DFT results

We ran r2SCAN on a Bi_Te (q = 0) center (next to 3 Ge) in a sheet of GeBi2Te4 (with +1% equibiaxial in-plane strain applied to a 28-atom cell) (remark: doubtful) and found that its work function is 4.9 eV. We ran PBE on the (100) surface of Ni2InSb in Pmn21 (3.8 Å film) and found that its work function is 4.3 eV. We ran vdW-DF on a 2D sheet of CuSnO2 in P4mm (4-layer) (remark: doubtful) and found that its work function is 4.8 eV. When the TiNiGa (10-10) surface in P-62m (11.6 Å thick) is calculated with r2SCAN, the work function is 4.3 eV. We ran PBE on the delta-WN (11-20) surface (8.5 Å thick) and found that its work function is 4.5 eV. In the lab, WN (phase not stated) shows a work function of 5 eV. When the Ta2NbC3 (10-10) surface in P-3m1 (10.9 Å thick) is calculated with BLYP, the work function is 4.0 eV. We ran PBE on the ordered Hf0.5Zr0.5Zn (110) surface in P4mm (4.3 Å thick) and found that its work function is 3.8 eV. We ran optB88-vdW on the PtNiCu2 (010) surface in C2/m (5.3 Å thick) (remark: doubtful) and found that its work function is 4.9 eV.